First-principles data

compound & space group & case & theory & remark & anisotropic component (A∥ − A$_{iso}$)/2 of the ⁹¹Zr hyperfine tensor [MHz] \\
\hline
monoclinic ZrO$_{2}$ & P2$_{1}$/c & chlorine–yttrium defect pair (Cl$_{\mathrm{O}}$–Y$_{\mathrm{Zr}}$), charge +1, spin 1/2, on the O site with 3 Zr at a mean 2.09 Å, about C1 symmetry, nucleus: Zr with 7 O at 2.04 to 2.28 Å, 2.21 Å from the atom with the most spin & r2SCAN on HSE06 geometries & this charge is never the stable one; the isotropic part lacks core polarization; in a test radical the isotropic part was over 25% off the all-electron value & 0.48 \\